Computed values

[r2SCAN] TaAs [No. 109], freestanding NW (wire axis ∥ [100], D = 1.86 nm), 54 atoms per repeat, as Ta27As27: share of the bulk's bonds lost in the ideal cut (bonds of up to 3.13 Å) = 12 %, share of undercoordinated atoms in the ideal cut = 33 %